Computed values

crystal; symmetry; system; method; remark; result
Si; Fd-3m; recoiling Si atom, bonded to 4 Si, 144-atom cell at 0 K, kicked about 3° off [-2-1-1], 59° from pointing at a bonded neighbour, on a line that passes 0.8 Å from the Si atom 4.4 Å ahead, one trajectory after a recoil of 11.9 eV; PBEsol on r2SCAN geometries; not checked against measurements; trajectory's peak potential energy above that of the defect-free crystal 9.07 eV
bare (010) surface of NiSi (space group Pnma, b < a and b < c); -; "C atom (in CH3Al; bonded to 3 H and Al) of reacted AlHMe2 (split into CH4Al (on Ni and Si) and CH3 (on Si)), coverage 0.89 per nm²"; r2SCAN ΔSCF on r2SCAN+rVV10 geometries; "its lab check passed, but had no case like this; the thin slab distorts; the surface is metastable, as it has a lower form; other products may be lower"; C 1s binding energy (referenced to the Fermi level, calibrated to one measured line) 282.89 eV
InGaZnO4 (amorphous, low density, 4.75 g/cm³); -; "O atom (bonded to 1 In, 1 Ga and 1 Zn; 3.42 Å from the defect) at interstitial H (charge -1; as H on metal; nearest metals Zn at 1.7 Å, In at 1.9 Å, In at 3.4 Å, Zn at 3.5 Å and Ga at 3.5 Å)"; r²SCAN; "such values missed their lab check; a learned potential made the glass; usually not the lowest form at this charge; includes a lasting rearrangement of the glass"; "electric quadrupole coupling constant C_Q of the O-17 nucleus 4.66 MHz; EFG asymmetry parameter η 0.61"
clean (0001) surface of ruthenium; -; "reaction HfCp(NMe2)3 → C11H22HfN3* + H* (by C-H scission; HfCp(NMe2)3 = (cyclopentadienyl)tris(dimethylamido)hafnium) at a full inhibitor layer of aniline (bound by aniline → C6H6N* + ½ H2; 1.9 per nm²), 1.57 nm² cell"; rev-vdW-DF2//r2SCAN+rVV10; not checked against measurements; "apparent activation energy relative to the separated reactants -0.23 eV; surface reaction barrier starting from the adsorbed state 0.71 eV; change in transition-state energy on inhibition, inhibited minus uninhibited, most favourable site on each surface 2.10 eV; reaction energy before product desorption, relative to the separated reactants -1.05 eV"
a-InGaZnO (In:Ga:Zn = 3:1:2); -; "Zn atom (bonded to 4 O; 3.63 Å from the defect) at an O vacancy (charge 0; the missing O was bonded to 1 In, 1 Ga and 2 Zn; nearest metals Ga at 1.8 Å, Zn at 1.9 Å, Zn at 2.4 Å, In at 2.5 Å and In at 3.4 Å)"; LAK on r2SCAN geometries; "such values missed their lab check; a learned potential made the glass"; ⁶⁷Zn NMR quadrupolar coupling parameter C_Q -4.8 MHz
gaseous Ir(OMe)2⁻; -; triplet, anion of: dimethoxoiridium; ωB97X-D3(BJ); -; zero-point energy EZP 2.214 eV
amorphous Si3N4 with 4.3×10¹⁴ cm⁻² NH2 and 4.3×10¹⁴ cm⁻² NH; -; "tetrakis(dimethylamido)hafnium adsorbed on a full inhibitor layer of benzotriazole (bound by benzotriazole + NH2* → C6H4N3* + NH3; 3.4 per nm²), 1.16 nm² cell, gas at 10 Pa"; transition-state theory on r2SCAN+rVV10; "not checked against measurements; one patch of a glass that a learned potential made; the slab has a lower form; with estimated vibrations"; log10(θ) at adsorption-desorption equilibrium for the intact molecule, 250 °C, reactions ignored -9.0
nickel beryllide (NiBe); No. 221; -; r2SCAN + Boltzmann transport; "this method missed its lab check; the phonons aren't converged; the lattice has imaginary phonons at 295 K in one or more functionals"; "ρph(373 K) 8.32 μΩ·cm; ρph(673 K) 15.0 μΩ·cm"
MeCHO adsorbed on α-cristobalite SiO2(101) with 2.4 OSiMe3 and 2.4 OH per nm²; -; coverage 0.61 per nm², intact; HSE06-D3//r2SCAN+rVV10; "not checked against measurements; distant slab atoms move, so it may depend on the cell's size; one of several forms of this termination; at best metastable, as a reacted form is lower in r2SCAN+rVV10"; energy of adsorption, negative when adsorption is favorable -0.67 eV
amorphous In-Ga-Zn oxide (In:Ga:Zn = 4:2:3); -; "O atom (bonded to 3 In and 1 Ga; 3.94 Å from the defect) (the higher in coupling of 2 such) at an O vacancy holding two H (charge +2; as one H on metal and a hydroxyl; the missing O was bonded to 4 In; nearest metals In at 2.1 Å, In at 2.3 Å, In at 2.6 Å, In at 2.6 Å and In at 3.3 Å)"; r²SCAN; "such values missed their lab check; a learned potential made the glass"; "electric quadrupole coupling constant C_Q of the O-17 nucleus 1.59 MHz; EFG asymmetry parameter η 0.83"
an O vacancy near the interface of amorphous SiO2 on amorphous InGaZnO4; -; 2.2 Å into the amorphous InGaZnO4 from interface 1, total charge 0, reaction: the O vacancy + H2 → 2 H on its cations; HISS; "one path at one site in one model; may include a change elsewhere in the stack; not checked against measurements"; "energy of the reaction-path starting point relative to the neutral site and H2 at infinite separation 0.39 eV; energy of the transition state with respect to the neutral site plus free H2 1.20 eV; relative energy of the final state (zero: separated neutral site and H2 gas molecule) 0.31 eV"
OH-terminated amorphous HfO2 (6.7 OH nm⁻²); -; "reaction O-[C3H9Si]* + Hf(NMe2)4 → O-Hf(NMe2)3* + [C3H9Si]NMe2 (Hf(NMe2)4 = tetrakis(dimethylamido)hafnium) at a full inhibitor layer of (dimethylamino)trimethylsilane (bound by SiMe3(NMe2) + H* → SiC3H9* + C2H7N; 2.5 per nm²), less one molecule per cell,, 1.19 nm² cell"; HSE06-D3(BJ)//r2SCAN+rVV10; "not checked against measurements; from a constrained structure, not a true saddle; one patch of a glass that a learned potential made; other bonds change too"; "apparent activation energy relative to the separated reactants 0.51 eV; surface reaction barrier starting from the adsorbed state 1.76 eV"
bare NiAl(110); -; "Si atom (in Cl2HSi; bonded to H and 2 Cl, and to Ni of the surface) of reacted SiHCl3 (split into Cl2HSi (on Ni) and Cl (on Al and Ni)), coverage 1.08 per nm²"; r2SCAN ΔSCF on r2SCAN+rVV10 geometries; "its lab check passed, but had no case like this; other products may be lower"; Si 2p3/2 binding energy (referenced to the Fermi level, calibrated to one measured line) 101.01 eV
AlH3(NMe3) adsorbed on bare Mo(110); -; coverage 0.89 per nm², intact; r2SCAN+rVV10; "this method missed its lab check; at best metastable, as a reacted form is lower in r2SCAN+rVV10"; energy of adsorption, negative when adsorption is favorable -3.95 eV
free pair of neutral barium and tungsten atoms; -; lowest electronic state found, spin-unrestricted; scalar-relativistic r2SCAN; -; "number of unpaired electrons (nα − nβ) at r = 1 Å 0.00; number of unpaired electrons (nα − nβ) at r = 1.1 Å 0.00; number of unpaired electrons (nα − nβ) at r = 1.2 Å 2; number of unpaired electrons (nα − nβ) at r = 1.3 Å 2; number of unpaired electrons (nα − nβ) at r = 1.4 Å 2; number of unpaired electrons (nα − nβ) at r = 2.2 Å 4"
reaction [Pt(H2O)4]²⁺ + C3H3N2⁻ ⇌ [Pt(C3H4N2)(OH)(H2O)2]⁺ + H2O in aqueous solution; -; ligand, in any protonation state: imidazole; LC-ωPBE-D3(BJ)/SMD//B3LYP-D4 with no outer waters; "the same calculation in ωB97M-V/SMD missed its lab check; the method's mean absolute error on like measurements is 8.8 log units"; log10 of the association constant at 25 °C 36.4
dipolar dissociation (DD) channel e⁻ + InH2Cl → H⁻ + [InHCl]⁺ + e⁻ (gas phase); -; -; ωB97M-V//ωB97X-D3(BJ); not checked against measurements; thermochemical threshold at 0 K 9.55 eV
gaseous Ru(CO)4(PF3)⁻; -; doublet, anion of: tetracarbonyl(trifluorophosphine)ruthenium; ωB97X-D3(BJ); -; "maximum net Hirshfeld spin population (α − β) on one metal-bound CO 0.63; Hirshfeld spin population on the trifluorophosphine ligand 0.04"
bare Cu(111); -; "RuO4 adsorbed on a full inhibitor layer of benzenethiol (bound by PhSH → C6H5S* + ½ H2; 5.4 per nm²), less one molecule per cell,, 1.48 nm² cell, gas at 10 Pa"; transition-state theory on rev-vdW-DF2//r2SCAN+rVV10; "not checked against measurements; it binds more strongly between the inhibitors; the adsorbed precursor is ionized, so this holds only at about one per cell; with estimated vibrations"; log10(θ) at adsorption-desorption equilibrium for the intact molecule, 250 °C, reactions ignored -5.5
(0001)-oriented α-Al2O3 with a bare surface; -; "band of the rock of CH3 bonded to Si (mixed with the antisymmetric Si-C stretch of CH3 bonded to Si; the 2nd highest in wavenumber of 3 such; 2 modes per cell) at the reacting site after the step SiMe3(NMe2) → SiMe3* + NMe2*, 1.4 nm² cell"; r2SCAN+rVV10; "such values missed their lab check in r2SCAN+rVV10; the product may have lower forms"; mean harmonic wavenumber weighted by IR intensity 784 cm-1
gaseous RhH(CO)4; -; name: tetracarbonylhydridorhodium; ωB97M-V without VV10//ωB97X-D3(BJ); not checked against measurements; mean electronic polarisability at zero frequency 14.2 Å³
gas-phase dissociation Hf(NH2)(NMe2)3⁺ → Hf(NH2)(NMe2)2 + NMe2⁺; -; -; ωB97M-V//ωB97X-D3(BJ); "not checked against measurements; a ground state's spin is unsure; the ion is taken intact, though it has a lower isomer"; energy change on dissociation at 0 K 5.92 eV
Ge(100)-(2×1), with one Cl on each dimer atom; -; "etch step (*Ge)GeCl3 + *Ge-Cl → *Ge-*Ge + GeCl4(g), where the two that stay were already bonded before the step (GeCl4 leaving, with a neighbour's Cl; once the site has reacted with 2 Cl2), 1.28 nm² cell"; HSE06-D3(BJ)//r2SCAN+rVV10; "not checked against measurements; includes the strain of a crowded layer"; surface reaction energy before product desorption -0.23 eV
titanium (Ti); No. 194; one fluorine atom captured by a single vacancy; RPBE on rescaled r2SCAN geometries; not checked against measurements; "log₁₀ cv for 50% F trapping at 100 °C (cv in vacancies per host atom) -9.8; log₁₀ cv for 50% F trapping at 400 °C (cv in vacancies per host atom) -5.8; log₁₀ cv for 50% F trapping at 800 °C (cv in vacancies per host atom) -4.0"